{"formula": "MgZnSSe", "sg": "Pmm2", "case": "+1% uniaxial strain along [001]", "xc": "PBE", "static dielectric constant κ": 8.5}
{"formula": "cubic strontium fluoride", "sg": "Fm-3m", "case": "+0.5% isotropic strain within the (110) plane", "expt.": "unstrained SrF2 (Fm-3m): static permittivity 6.45 (single crystal, 300 K, at 8.5 GHz)", "xc": "PBE", "static dielectric constant κ": 8.0}
{"formula": "layered alpha-lithium aluminate", "case": "+0.5% isotropic strain within the (11-20) plane", "xc": "LDA", "static dielectric constant κ": 11.1}
{"formula": "hexagonal LaH2F", "sg": "P6/mmm", "case": "[11-20] axis strained uniaxially by -3%", "xc": "PBEsol", "static dielectric constant κ": 15.2}
{"formula": "trigonal ScGaN2 (scandium gallium nitride)", "sg": "P3m1", "case": "lattice parameters set to ScAlN2 values", "xc": "PBEsol", "static dielectric constant κ": 12.4}
{"formula": "orthorhombic CaF2 (calcium fluoride)", "sg": "Pmc21", "expt.": "CaF2 (Fm-3m): static permittivity 6.8 (at 100 kHz)", "xc": "PBE", "static dielectric constant κ": 9.1}
{"formula": "rhombohedral LiHF2 (lithium bifluoride)", "sg": "R-3m", "xc": "r2SCAN", "static dielectric constant κ": 10.5}
{"formula": "orthorhombic BC2N", "sg": "P2221", "case": "-1.6% isotropic strain within the (010) plane", "xc": "PBEsol", "static dielectric constant κ": 6.6}
{"formula": "cesium silver antimony chloride double perovskite", "xc": "PBEsol", "static dielectric constant κ": 12.7}
{"formula": "layered hexagonal aluminum nitride", "sg": "P63/mmc", "case": "[0001] axis strained uniaxially by -2.4%", "expt.": "unstrained AlN (wurtzite, P63mc): static permittivity 8.8", "xc": "PBE", "remark": "doubtful", "static dielectric constant κ": 14.5}
{"formula": "orthorhombic HfTiO4 (hafnium titanate)", "sg": "Pmc21", "expt.": "HfTiO4 (phase not stated): static permittivity 34.6 (ceramic, furnace-cooled (low) form)", "xc": "PBEsol", "remark": "doubtful: two programs disagree under PBEsol", "static dielectric constant κ": 16.0}
{"formula": "rhombohedral KBiTe2 (potassium bismuth telluride)", "sg": "R-3m", "case": "biaxially strained by +1.6% in the (0001) plane, cell otherwise fixed", "xc": "PBE", "remark": "doubtful", "static dielectric constant κ": 38.9}
{"formula": "PbSb2O6", "sg": "P-31m", "xc": "r2SCAN", "static dielectric constant κ": 16.1}
{"formula": "ZrO2", "sg": "P42/nmc", "case": "+2% uniaxial strain along [100]", "expt.": "unstrained ZrO2 (tetragonal, P42/nmc): static permittivity 26 (ceramic, 298 K, at 100 kHz)", "xc": "PBEsol", "static dielectric constant κ": 107.9}
{"formula": "tetragonal Li2PdH4 (lithium palladium hydride)", "sg": "I4/mmm", "case": "+3% isotropic strain within the (001) plane", "xc": "PBE", "static dielectric constant κ": 10.8}
{"formula": "cubic Al4SbAs3", "sg": "P-43m", "xc": "r2SCAN", "remark": "doubtful", "static dielectric constant κ": 10.7}